First-principles data

wurtzite-type ZnO(0001) after fluorination to 5.6 bridge-bonded F nm⁻² and subsequent adsorption of 5.5 HF nm⁻², 1.08 nm² surface cell / r²SCAN+rVV10 (remark: a rebuilt layer, which a real surface needn't reach; from a provisional projection; the polar slab has an unscreened field) / ICOHP(F-Zn), mean for added F bonded to 3 Zn: -1.06 eV / mean F-Zn bond order (ICOBI) for added F bonded to 3 Zn: 0.12